DFT results

MgTiTeO₆ [P4₂nm] was studied in r2SCAN meta-GGA, where its density equals 5.05 g/cm³, its energy above competing phases equals -18 meV/atom and its cohesive energy equals 5.17 eV/atom.
PaIrSn [F4̄3m] was studied in r2SCAN meta-GGA, where its density equals 12.55 g/cm³ and its cohesive energy equals 6.35 eV/atom.